Computed values

Compound & Symmetry & Functional & Remark & Effective mass of electrons [m_0] \\
\hline
ordered GaSe$_{0.5}$S$_{0.5}$ & P3m1 & r2SCAN+rVV10 & doubtful & 0.18 \\